First-principles data

Ta incorporated on the Ni sublattice in Al3Ni2 (space group P-3m1) was studied in DFT-r2SCAN, where its q_Bader(Ta) equals -1.34 e, its Ta magnetic moment equals 0 μB, its relaxation volume ΔV_rel equals 16.4 Å^3, its minimum Ta-Al distance equals 2.54 angstrom and its minimum Ta-Ni distance equals 2.62 angstrom.